Compound & Symmetry & Theory & Remark & Lowest q = 0 optical phonon frequency ν_opt (minus sign if imaginary) [cm-1] \\
\hline
PdAg₂ZnAl₄ & No. 38 & PET-OMAD-S (machine-learned potential) & - & 27.84 \\
In2Al3As5 & Imm2 & PET-OMAD-S+D3(BJ) (machine-learned potential) & - & 44.21 \\
TaNbAsP & Imm2 & PET-MAD-S 1.6 (machine-learned potential) & - & 133.5 \\
AgCu & No. 166 & EAM (force field) & - & 90.27 \\
TiW₃Al₂C₂ & No. 156 & PET-OMat-S (machine-learned potential) & - & 58.15 \\
SnSi₂CGe₂ & No. 156 & DFT (PBEsol) & - & 63.54 \\
TaMoN₂ & No. 164 & PET-MAD-S 1.6 (machine-learned potential) & - & 134.7 \\
In₅As₄Sb & No. 119 & PET-MAD-S 1.6+D3(BJ) (machine-learned potential) & - & 39.14 \\
Ni₂AuSn & No. 225 & DFT (PBEsol) & - & 135.2 \\
InAlPSb & No. 156 & DFT (PBEsol) & - & 45.67 \\
Cd₄ZnS₂Se₃ & No. 44 & PET-OMAD-S (machine-learned potential) & - & 32.34 \\
InGaSSe & No. 160 & DFT (LDA) & - & 54.67 \\
Mo₂SSe₂Te & No. 11 & PET-MAD-S 1.6+D3(BJ) (machine-learned potential) & - & 16.12 \\
BaSrZr₂O₆ & No. 121 & rigid-ion Morse (force field) & - & 28.12 \\
CoAgCu₂ & No. 187 & MACE-MPA-0 (machine-learned potential) & - & 53.99 \\
Ba₂AlSb & No. 38 & PET-OMat-S (machine-learned potential) & - & 66.90 \\
ScCu3In2O6 & C2/m & DFT (PBEsol) & - & 58.51 \\
GeSi₄C & No. 156 & DFT (PBE) & - & 101.0 \\
Hf₃ZrO₈ & No. 71 & SevenNet-0 (machine-learned potential) & - & 74.25 \\
Bi₂Sb₄Te₉ & No. 12 & PET-OMat-S+D3(BJ) (machine-learned potential) & - & 35.55 \\
ZrMoN₂ & No. 187 & PET-OMat-S (machine-learned potential) & - & 173.9 \\
AgCu₂Sn & No. 31 & PET-OMAD-S (machine-learned potential) & - & 55.17 \\
BPC₂ & No. 17 & PET-OMat-S (machine-learned potential) & - & 381.5 \\
MoAsF & R3m & PBE+D3(BJ) & - & 185.1 \\
InCu2Sb & P-6m2 & AM05 & - & 112.6 \\
MoGeO₄ & No. 65 & SevenNet-0 (machine-learned potential) & not the ground state; doubtful: it relaxed to a cell whose proportions differ from the given one's by over 8% & 113.6 \\
WGeSi & I4mm & PET-OMAD-S (machine-learned potential) & - & 183.3 \\
HfTiGeSi3 & C2 & SevenNet-l3i5 (machine-learned potential) & - & 110.8 \\
ScInN₂ & No. 156 & r2SCAN+D3(BJ)-ATM & - & 127.3 \\
CoNiCuAl₃ & No. 38 & EAM (force field) & - & -40.99 \\
CuGaPCl & R3m & SevenNet-l3i5+D3(BJ) (machine-learned potential) & - & 57.69 \\
TaWMo₂ & No. 35 & EAM (force field) & - & 82.52 \\